First-principles data

OsW3B2 (Fmm2, orthorhombic) was studied in r2SCAN, where its volume per atom equals 12 Å^3/atom.
PbSO4 (I-42m, tetragonal) was studied in HSE06, where its calculated Eg^dir equals 5.74 eV.
Within HSE06, PdBa2O3 (Immm, orthorhombic) is found to have a calculated energy band gap of 1.7 eV.
NbHf2BiO8 (P1, triclinic) was studied in HSE06, where its calculated energy band gap equals 3.9 eV.
BaSiB2O6 (P2_1/c, monoclinic) was studied in r2SCAN, where its volume per atom equals 11 Å^3/atom.
Within PBE+U, Ni9O10 (C2/m, monoclinic) (remark: the magnetic order is undecided) is found to have a net magnetic moment μ of 0.2 Bohr magnetons per atom.
Within PBE, Pd7Mg4As6 (Im-3m, cubic) is found to have a heat of formation of -0.5 eV atom⁻¹.
RbAuCO3 (Cmmm) was studied in HSE06+D3, where its net magnetic moment μ equals 0.0 Bohr magnetons per atom.
Within PBE, MoV2Ti (Fm-3m, cubic) is found to have a rigidity modulus of 33 GPa and a Young's modulus of elasticity of 93 GPa.
Within r2SCAN, TaNSe (Pmmn, orthorhombic) is found to have a heat of formation of -1.1 eV atom⁻¹.
GaPbLiF6 (P-31c, trigonal) was studied in PBE, where its net magnetic moment μ equals 0.0 Bohr magnetons per atom.
HfGa2S4 (P-3m1, trigonal) was studied in r2SCAN+rVV10, where its crystallographic density Dx equals 4.82 g/cm3, its signed distance to the hull of all other phases (positive above) equals 1 meV per atom and its atomization energy per atom equals 4.79 eV atom⁻¹.